Simulation summary

1. IGZO in P2/m, pair made of a Ga vacancy defect and W at the In position, Ga and Zn ordered in rows, charge +2, spin 1, on the In site with 6 O at a mean 2.19 Å, about C1 symmetry, nucleus: In with 6 O at 2.11 to 2.29 Å, 4.99 Å from the atom with the most spin: DD-PBE0 on HSE06 geometries quadrupole coupling eQVzz/h of ¹¹⁵In 214 MHz, net spin on the atom (in its Voronoi cell) -0.001 electrons
2. cubic indium oxide, pair made of N at the O position and N at the O position, charge +3, spin 1/2, about C1 symmetry, nucleus: In with 5 O at 2.09 to 2.18 Å, 3.58 Å from the atom with the most spin: PBEsol on HSE06 geometries quadrupole coupling eQVzz/h of ¹¹⁵In 302 MHz, net spin on the atom (in its Voronoi cell) 0.006 electrons